| formula | space group | method | remark | result |
|---|---|---|---|---|
| Sc3CdGa2 | P4/mmm | PBEsol | without LO-TO splitting | highest optical phonon frequency at Γ 229 cm⁻¹ |
| OsPt5 | Cmmm | AM05 | - | calculated electronic band gap 0.0 eV |
| LiLu2NbO6 | R3 | PBEsol | doubtful | electron band mass 2.67 m_e |
| HfNiSi | I4/mmm | PBEsol | - | volume 14 Å³/atom |